{"formula": "Sr2GaSbO6", "sg": "P4/mcc", "xc": "GGA-PBEsol", "remark": "doubtful", "orientationally averaged effective hole mass (harmonic average) [m0]": 1.484}
{"formula": "InAlSb2", "sg": "P3m1", "xc": "r²SCAN", "orientationally averaged effective hole mass (harmonic average) [m0]": 0.143}